InP (indium phosphide) (F4̄3m), germanium on the indium sublattice at the In core of an undissociated 60° perfect dislocation, Burgers vector 1/2⟨110⟩, line along ⟨110⟩, glide plane (111), core structure: glide set, with a 5/7 ring and a single period, one defect per 16.7 Å of line
functional: r²SCAN
remark: this method missed its lab check in Si; includes the potential of a charged line, which depends on the cell
binding energy to the dislocation (positive = attractive) at a Fermi level 0.22 eV above the VBM: 0.50 eV
binding energy to the dislocation (positive = attractive) at a Fermi level 0.89 eV above the VBM: 1.11 eV

Si (silicon) (Fd3̄m), Hf interstitial at the 30° Shockley partial dislocation, Burgers vector 1/6⟨112⟩, line along ⟨110⟩, glide plane (111), core structure: glide set, with its core atoms paired along the line, one defect per 15.4 Å of line
functional: HSE06 on r2SCAN geometries
remark: the same calculation in r2SCAN missed its lab check
binding energy to the dislocation (positive = attractive) at a Fermi level 0.16 eV above the VBM: 0.73 eV
binding energy to the dislocation (positive = attractive) at a Fermi level 1.11 eV above the VBM: 0.83 eV

GaP (F-43m), Si on Ga's site at the Ga core of the Lomer edge dislocation, Burgers vector 1/2⟨110⟩, line along ⟨110⟩, glide plane (001), core structure: 5/7 ring, one defect per 15.4 Å of line
functional: r²SCAN
remark: this method missed its lab check in Si; includes the potential of a charged line, which depends on the cell; the crystal between the cell's cores is strongly sheared
segregation energy to the dislocation for charge state +1, sign chosen so that positive means attraction: 1.13 eV

GaAs (gallium arsenide) (F4̄3m), Li_i at the As core of the full 60° dislocation, Burgers vector 1/2⟨110⟩, line along ⟨110⟩, glide plane (111), core structure: glide set, with a 5/7 ring and a single period, one defect per 16.0 Å of line
functional: dielectric-dependent r2SCAN hybrid on r2SCAN geometries
remark: the same calculation in r2SCAN missed its lab check in Si; includes the potential of a charged line, which depends on the cell
segregation energy to the dislocation for charge state +1, sign chosen so that positive means attraction: 0.66 eV

GaSb (F-43m), Si on Sb's site at the Sb core of the 30° Shockley partial, Burgers vector 1/6⟨112⟩, line along ⟨110⟩, glide plane (111), core structure: glide set, with its core atoms paired along the line, one defect per 17.3 Å of line
functional: r²SCAN
remark: this method missed its lab check in Si; includes the potential of a charged line, which depends on the cell
binding energy to the dislocation (positive = attractive) at a Fermi level 0.09 eV above the VBM: 0.22 eV
binding energy to the dislocation (positive = attractive) at a Fermi level 0.36 eV above the VBM: 0.22 eV

BP (F-43m), Mn on B's site at the B core of the 30° Shockley partial, Burgers vector 1/6⟨112⟩, line along ⟨110⟩, glide plane (111), core structure: glide set, with its core atoms paired along the line, one defect per 12.8 Å of line
functional: r²SCAN
remark: this method missed its lab check in Si
binding energy to the dislocation (positive = attractive) at a Fermi level 0.15 eV above the VBM: 2.13 eV
binding energy to the dislocation (positive = attractive) at a Fermi level 1.15 eV above the VBM: 1.43 eV

Ge (Fd-3m), Hf on Ge's site at the Lomer edge dislocation, Burgers vector 1/2⟨110⟩, line along ⟨110⟩, glide plane (001), core structure: 5/7 ring, one defect per 16.1 Å of line
functional: HSE06 on r2SCAN geometries
remark: the same calculation in r2SCAN missed its lab check in Si; may be much too strong, as the cell's other dislocations add to the shear; an electronic state is unsure; the crystal between the cell's cores is strongly sheared
segregation energy to the dislocation for charge state 0, sign chosen so that positive means attraction: 1.36 eV

Pt (Fm-3m), Hf on Pt's site at the 1/2⟨110⟩ edge dislocation, Burgers vector 1/2⟨110⟩, line along ⟨112⟩, glide plane (111), one defect per 9.6 Å of line
functional: r2SCAN on PBEsol geometries
remark: this method missed its lab check in other metals
defect–dislocation interaction energy, with attraction counted as positive: 0.37 eV

AlN (aluminum nitride) (P6₃mc), substitutional S on the N site at a mixed-type threading dislocation with b = a + c, b = (1/3)⟨11-23⟩, u = [0001], gliding on (11̄00), lowest-energy core of those found, linear defect density 1/(10.0 Å)
functional: r²SCAN
remark: this method missed its lab check in Si; the core shifts or is rebuilt, so it depends on the defects' spacing; may not be converged with the cell's size
binding energy to the dislocation (positive = attractive) at a Fermi level 0.9 eV above the VBM: 2.19 eV
binding energy to the dislocation (positive = attractive) at a Fermi level 3.58 eV above the VBM: 4.54 eV

SiC (silicon carbide) (P6₃mc), Ni substituting for Si at an a-type threading edge dislocation (TED), 4H, Burgers vector b = 1/3⟨11-20⟩, dislocation line ∥ [0001], (11̄00) glide plane, most stable core found, one defect every 10.1 Å along the dislocation
functional: HSE06 on r2SCAN geometries
remark: the same calculation in r2SCAN missed its lab check in Si; may not be converged with the cell's size; a better reconstructed core would probably bind less
segregation energy to the dislocation for charge state -1, sign chosen so that positive means attraction: 2.34 eV
segregation energy to the dislocation for charge state 0, sign chosen so that positive means attraction: 2.85 eV

Ta (tantalum) (Im3̄m), zirconium replacing tantalum at the pure screw (1/2)⟨111⟩ dislocation, slip vector 1/2⟨111⟩, line sense along ⟨111⟩, one defect per 8.5 Å of dislocation length
functional: GGA-PBEsol
remark: the same calculation in r2SCAN missed its lab check
defect–dislocation interaction energy, with attraction counted as positive: 0.24 eV

AlAs (aluminum arsenide) (F4̄3m), B_Al at the As core of the perfect 60° dislocation, Burgers vector 1/2⟨110⟩, line along ⟨110⟩, glide plane (111), core structure: glide set, with a 5/7 ring and a single period, one defect per 16.1 Å of line
functional: HSE06 on r2SCAN geometries
remark: the same calculation in r2SCAN missed its lab check in Si
segregation energy to the dislocation for charge state 0, sign chosen so that positive means attraction: 0.61 eV

GaN (P63mc), Y on Ga's site at the threading edge (a-type) dislocation, Burgers vector 1/3⟨11-20⟩, line along [0001], glide plane (1-100), core structure: 5/7 ring, one defect per 10.4 Å of line
functional: dielectric-dependent r2SCAN hybrid on r2SCAN geometries
remark: the same calculation in r2SCAN missed its lab check in Si
segregation energy to the dislocation for charge state 0, sign chosen so that positive means attraction: 1.94 eV

C (carbon) (Fd3̄m), S dopant on the C lattice site at the Shockley partial with 30° between its line and Burgers vector, Burgers vector 1/6⟨112⟩, line along ⟨110⟩, glide plane (111), core structure: glide set, with its core atoms paired along the line, one defect per 10.1 Å of line
functional: HSE06 on r2SCAN geometries
remark: the same calculation in r2SCAN missed its lab check in Si
binding energy to the dislocation (positive = attractive) at a Fermi level 0.07 eV above the VBM: 1.22 eV
binding energy to the dislocation (positive = attractive) at a Fermi level 5.13 eV above the VBM: 5.34 eV

W (tungsten) (Im3̄m), vanadium replacing tungsten at the pure screw (1/2)⟨111⟩ dislocation, slip vector 1/2⟨111⟩, line sense along ⟨111⟩, one defect per 8.2 Å of dislocation length
functional: GGA-PBEsol
remark: the same calculation in r2SCAN missed its lab check
defect–dislocation interaction energy, with attraction counted as positive: 0.04 eV

Ag (silver) (Fm3̄m), interstitial helium atom at the 1/2⟨110⟩ edge dislocation, b = 1/2⟨110⟩, ξ ∥ ⟨112⟩, (111) glide plane, defect repeated periodically every 9.9 Å along the line
functional: r2SCAN on PBEsol geometries
remark: this method missed its lab check
defect–dislocation interaction energy, with attraction counted as positive: 0.75 eV

Al (Fm-3m), Zn on Al's site at the 1/2⟨110⟩ 60° dislocation, Burgers vector 1/2⟨110⟩, line along ⟨110⟩, glide plane (111), one defect per 8.5 Å of line
functional: GGA-PBEsol
remark: the same calculation in r2SCAN missed its lab check
defect–dislocation interaction energy, with attraction counted as positive: 0.08 eV

AlSb (aluminum antimonide) (F4̄3m), beryllium on the aluminum sublattice at the Al-core 30° Shockley partial dislocation, Burgers vector 1/6⟨112⟩, line along ⟨110⟩, glide plane (111), core structure: glide set, with its core atoms paired along the line, one defect per 17.5 Å of line
functional: dielectric-dependent r2SCAN hybrid on r2SCAN geometries
remark: the same calculation in r2SCAN missed its lab check in Si; only the best place tried, as it's hardly bound or is repelled; includes the potential of a charged line, which depends on the cell
segregation energy to the dislocation for charge state -1, sign chosen so that positive means attraction: -0.11 eV